Simulation summary

KMg₂BO₃Br₂ (space group R32, No. 155) by DFT (r2SCAN) => volume 23 Å³ per atom
Ta₄WV (space group P4/mmm, No. 123) by PET-OMat-S (machine-learned potential) => elastic constant C44 26.60 GPa, Poisson's ratio (Hill average) 0.412, longitudinal speed of sound in a polycrystal 3.958 km/s, transverse speed of sound in a polycrystal 1.532 km/s, elastic Debye temperature 200.6 K